Calculated properties

HSE06 run on Sr₄As₂O [I4/mmm], Ca_{Sr} (10-fold site), site fraction 1/20 finished: calculated widest gap near the Fermi level = 1.907 eV, calculated gap between filled and empty levels = 1.907 eV